First-principles data

compound, space group, case, method, vacuum work function [eV]
(102)-oriented tetragonal LaNi2GeSb surface, "P4/nmm, tetragonal", NM calculation, r²SCAN, 4.02